Computed values

When randomly distributed O interstitials in RhSi (Pnma) (12.0 per 100 lattice sites) is calculated with DFT-PBEsol (remark: a cell changed shape, which a film might not allow), the typical dNN(O–O) is 3.32 Å, the typical dNN(O→Rh) is 2.13 Å, the typical dNN(O→Si) is 1.76 Å, the typical dNN(Rh–Rh) is 2.82 Å, the typical dNN(Rh→Si) is 2.34 Å and the typical dNN(Si–Si) is 2.73 Å.